DFT results

polar orthorhombic (Pca21) HfO$_{2}$ with 25% Zr on the cation sites, the dopants filling adjacent cation planes in turn, normal to the a axis (no applied stress, Hf$_{24}$Zr$_{8}$O$_{64}$ supercell, polarization reversed uniformly by way of the tetragonal phase) was studied in DFT (LDA) (remark: the same calculation in r2SCAN+rVV10 missed its lab check; real films switch at far lower fields), where its intrinsic coercive field from the path's steepest slope (forward) equals 17.0 MV/cm and its intrinsic coercive field from the path's steepest slope (backward) equals 17.0 MV/cm.

Within DFT (LDA), Lu-substituted wurtzite AlN (50% cation-site substitution) (cell relaxed to zero stress, single Al$_{24}$Lu$_{24}$N$_{48}$ SQS, all units switched together via the layered hexagonal phase) (remark: the same calculation in r2SCAN+rVV10 missed its lab check; real films switch at far lower fields) is found to have an intrinsic coercive field from the path's steepest slope (forward) of 9.6 MV/cm and an intrinsic coercive field from the path's steepest slope (backward) of 9.0 MV/cm.

the aqueous conversion of [Ti(C3H6NO2)(OH)3(H2O)] (octahedral, singlet, ligand bound by 1 amine N and 1 carboxyl O) to [Ti(C3H7NO2)(OH)4(H2O)] (octahedral, singlet, ligand bound by 1 carboxyl O, protonated at amine N) (balanced by liquid water; ligand, in any protonation state: β-alaninate) was studied in ωB97M-V/SMD//B3LYP-D4 with 12 explicit outer waters and a learned potential's vibrations (remark: not checked against measurements; unsure by about 10 kJ/mol), where its standard Gibbs energy change at 25 °C equals 16.0 kJ/mol.

The N_i-S_Al defect pair (S off-center) in cubic Al (aluminum) (Fm$\bar{3}$m, cubic) (108-site supercell, N–S distance 3.40 Å, no shared host neighbors, N coordinated by 4 Al and S by 3 Al) was studied in DFT (r2SCAN) (remark: not checked against measurements; may include binding to the vacancy beside S), where its binding energy (positive if they attract) equals -0.510 eV.

Within PBE0-D3(BJ)//ωB97X-D3(BJ), the entrance-channel complex of the gas-phase SiH$_{2}$Cl$_{2}$ + AlH$_{3}$ → SiH$_{3}$Cl + AlH$_{2}$Cl exchange reaction (S = 0) (remark: not checked against measurements) is found to have an enthalpy at 298 K relative to the separated reactants of -37.8 kJ/mol.

Within r2SCAN+rVV10, polar orthorhombic (Pca21) HfO$_{2}$ with Si on 6.25% of the cation sites (film orientation (111), +2% biaxial strain, Hf$_{30}$Si$_{2}$O$_{64}$ simulation cell, one quasi-random structure) (remark: not checked against measurements; the polar phase is strongly distorted) is found to have a mean static permittivity (at fixed strain) of 26.9, a static permittivity normal to the film (at fixed strain) of 25.3, a mean optical permittivity of 4.61, a static permittivity along the long axis a (at fixed strain) of 19.1, a static permittivity along b (at fixed strain) of 30.8 and a static permittivity along the polar axis c (at fixed strain) of 30.7.

Within RPBE, the Σ59 (553)[1-10] symmetric tilt grain boundary in rock-salt TiC (remark: not checked against measurements) is found to have a grain boundary energy of 2.128 J/m².

Within DFT (r2SCAN), an O atom (bonded to 1 In and 3 Zn; 2.43 Å from the defect) at an O vacancy holding one H (charge -1; as H on metal; the missing O was bonded to 2 In and 2 Zn; nearest metals Zn at 1.6 Å, In at 1.9 Å, Zn at 2.3 Å, In at 2.8 Å and Zn at 3.5 Å) in non-crystalline In–Ga–Zn oxide with [In]:[Ga]:[Zn] = 1:1:2 (remark: such values missed their lab check; a learned potential made the glass; metals trap two of the electrons, and in HSE06 such forms are almost never as stable as charge +1) is found to have a quadrupole coupling C_Q of ¹⁷O of -1.28 MHz and a field-gradient asymmetry η of 0.87.

Within r2SCAN on r2SCAN+rVV10 geometries, intact adsorbed HNEt2 on clean NiSi(010) slab (Miller indices referred to the Pnma cell with b shortest) (areal coverage of 0.89 per square nanometer) (remark: the thin slab distorts; the surface is metastable, as it has a lower form) is found to have a work function with the adsorbate of 3.56 eV.

beryllium substituting for zinc at the 180-degree domain wall on (21$\bar{3}$0) in wurtzite ZnO (IDB* domain wall, kink-to-kink distance 2½ cells, step carried by the kinks already present, charge state q = 0, planar defect density of 1 per 89 Å² of wall) was studied in r2SCAN on r2SCAN+rVV10 geometries (remark: not checked against measurements), where its barrier for the wall to step through the defect (easier direction) equals 0.651 eV, its barrier for the wall to step through the defect (harder direction) equals 0.653 eV, its highest overall climb for the wall to pass the defect (easier direction) equals 0.651 eV, its highest overall climb for the wall to pass the defect (harder direction) equals 0.661 eV and its barrier for the same area of wall without the defect equals 0.486 eV.

Si-O acid hydrolysis of Si(OH)$_{3}$-OH by H$_{3}$O⁺(aq) (3 extra explicit H2O, [etchant] = 1 M, associative alternative to the lowest pathway found) was studied in DLPNO-CCSD(T)/CBS//B3LYP-D4 plus ωB97M-V/SMD solvation (remark: this method missed its lab check; probably too high, as the hydronium must stay beside the bond), where its Gibbs energy barrier at 25 °C (largest rise from the reactants or any minimum reached first) equals 78.3 kJ/mol.

The reaction MoCl5 → MoCl4* + Cl* at a full inhibitor layer of acetic acid (bound by AcOH + OH* → C2H3O2* + H2O; 5.7 per nm²) on wz-CoO(0001) with 5.7 bridging OH nm⁻², as a model of the native oxide on cobalt (surface cell area 1.40 nm², p = 10 Pa) was studied in transition-state theory on HSE06-D3(BJ)//r2SCAN+rVV10 (remark: not checked against measurements; a higher saddle may lie on the way; from a constrained structure, not a true saddle; its electronic state is in doubt; the adsorbed precursor is ionized, so this holds only at about one per cell; the constraint may raise the top; with estimated vibrations), where its log10 of the rate constant of the reaction from the adsorbed state in s⁻¹ (400 °C) equals -9.1.

the isolated neutral B–B diatomic system (unrestricted formalism, lowest electronic state obtained) was studied in scalar-relativistic r2SCAN, where its net number of unpaired spins (0.25 Å apart) equals 0.00, its net number of unpaired spins (0.3 Å apart) equals 0.00, its net number of unpaired spins (0.35 Å apart) equals 0.00, its net number of unpaired spins (0.4 Å apart) equals 0.00, its net number of unpaired spins (0.45 Å apart) equals 0.00 and its net number of unpaired spins (0.5 Å apart) equals 0.00.

Within HSE06-D3(BJ)//r2SCAN+rVV10, the reaction C (second layer) + Si (top layer) → C (top layer) + Si (second layer) (direct exchange between the top two layers; the two bonded atoms swap places directly, with no adatom or vacancy to help) on hydrogen-terminated Si(001)-2×1 surface, in-plane strain +1.5% (positive = tensile) (2.44 nm² slab cell) (remark: not checked against measurements) is found to have an activation barrier of 3.01 eV and a reverse barrier of 3.63 eV.

Within LAK on r2SCAN geometries, an In atom (bonded to 5 O and 1 H; to 5 O without the defect; 1.92 Å from the defect) at interstitial H (charge -1; as H on metal; nearest metals Zn at 1.7 Å, In at 1.9 Å, Ga at 2.4 Å, Zn at 3.2 Å and In at 3.3 Å) in non-crystalline In–Ga–Zn oxide with [In]:[Ga]:[Zn] = 3:1:2 (remark: such values missed their lab check, which had only other elements; a learned potential made the glass; usually not the lowest form at this charge) is found to have a quadrupole coupling C_Q of ¹¹⁵In of 119 MHz.

The etch step (*N)SiF3 + H2O(g) → *NH + SiF3(OH)(g) (H2O breaking the last Si-N back bond; once the site has reacted with 2 HF) on amorphous Si3N4 with 4.3 F and 4.3 NH per nm² (at the Si that starts bonded to F at 1.57, F at 1.57, F at 1.58 and N at 1.68 Å, whose 1.68 Å bond breaks, 1.16 nm² cell) was studied in rev-vdW-DF2//r2SCAN+rVV10 (remark: not checked against measurements; one patch of a glass that a learned potential made; one site of one small amorphous model; the reference surface relaxed to a lower form; the surface is metastable, as it has a lower form), where its adsorption energy before reaction (negative if bound) equals -0.64 eV and its reaction energy (from the separated reactants to the separated products, at the best site found) equals -0.06 eV.